compound  system  method  remark  trap level E_t(+2/+1) above E_V of monoclinic HfO₂ [eV]
an O vacancy with 2 Al in place of 2 Hf beside it near the interface of monoclinic HfO2(001) on amorphous SiO2  0.7 Å into the monoclinic HfO2 from interface 1  hybrid DFT (HSE06)  one site in one model; a metastable level; involves a charge at which the stack's own anions bond to each other; this method missed its lab check  1.39